First-principles data

H-terminated Ge(111) with one H per top-layer Ge atom, etch step (*Ge)GeI3 + I(g) → *Ge• + GeI4(g) (I• breaking the last Ge-Ge back bond), 1.25 nm² cell
functional: r2SCAN+rVV10
remark: other bonds change too
Ge-I distance at the transition state (a bond that the reaction forms): 3.05 Å
Ge-Ge distance at the transition state (a bond that the reaction breaks): 2.58 Å
lower bound on the transition state's imaginary frequency: 92 cm-1